With r2SCAN+D3(BJ), we obtain for HfZr$_{2}$S$_{2}$Se$_{4}$ (space group #156) (+0.75% isotropic strain within the (0001) plane) (remark: without LO-TO splitting) a highest zone-center phonon of 317 cm-1.
With HSE06, we obtain for W8Hg (space group I4/mmm) a calculated band gap of 0.0 eV.